First-principles data

* Co2AgAl [P-6m2]: LDA volume per atom 12.3 A^3/atom
* TiO2 [P-3m1]: PBE+D3(BJ) density ρ 3.825 g/cm3, average distance from each atom to its closest neighbor 1.973 angstrom, lattice parameter a 2.978 angstrom, c lattice constant 4.515 angstrom, O-site bond length averaged over the 3 nearest neighbours 1.973 angstrom [experimental value: TiO2 (rutile, P42/mnm): density = 4.2 g/cm³ (293 K)]